tetragonal MgZn2In [P4/mmm], spin polarization neglected
functional: r2SCAN+rVV10
ΔHf: 0.00 eV per atom

hexagonal Mg7In4 [P-6m2]
functional: r2SCAN
magnetic moment per atom: 0.00 μ_B/atom

monoclinic GdSbBr6 [C2]
functional: r2SCAN+rVV10
ΔHf: -1.37 eV per atom

rhombohedral NiIr3B3(0001) [R-3]
functional: the study of adsorption in HSE06+D4 (starting from r2SCAN's structures)
hydrogen adsorption energy E_ads at the HSE06-D4 level: -0.73 eV
sulfur adsorption energy E_ads at the HSE06-D4 level: -1.94 eV
ΔE_H* − ΔE_S* at the HSE06-D4 level: 1.21 eV

rhombohedral NiTiF6 [R-3]
functional: r2SCAN+rVV10
ΔHf: -3.18 eV per atom

tetragonal Hg4CdTe4Se [I-4]
functional: r2SCAN+rVV10
ΔHf: -0.24 eV per atom

SrMgF4 [P21]
functional: r2SCAN
B0: 74 GPa

pyrite-type PtBi2 [Pa-3]
functional: r2SCAN
modulus of rigidity: 33 GPa
Young's modulus E: 89 GPa

hexagonal Nb2BS [P6_3/mmc]
functional: r2SCAN
computed electronic band gap: 0.00 eV

monoclinic GeS2 [C2/c]
functional: G0W0 with spin-orbit coupling
computed electronic band gap: 3.24 eV
observed: GeS2 (phase not stated): band gap = 3.4 eV

orthorhombic AgCdGaTe3 [C222_1]
functional: r2SCAN
ΔHf: -0.41 eV per atom

orthorhombic La2(SeO3)3 [Pnma]
functional: r2SCAN
B0: 62 GPa

CoNi4 [R-3m]
functional: r2SCAN
V/N: 10.6 Å3/atom

ThIr2Si2 [I4/mmm], (104) surface
functional: r2SCAN
surface energy per unit area: 1.75 J/m2

tetragonal USbAs(111) [P4/nmm]
functional: r2SCAN+rVV10
work function Φ: 4.14 eV

orthorhombic ScAsTe [Pnma]
functional: r2SCAN+rVV10
elongation ratio of the Wulff shape: 1.13
ECS flatness: 1.07
area fraction of the dominant facet family in the Wulff shape: 32 %
⟨γ⟩_Wulff: 0.81 J/m2
5 nm particle formation energy: -0.992 eV per atom
equilibrium crystal shape (ECS) sphericity Ψ: 0.946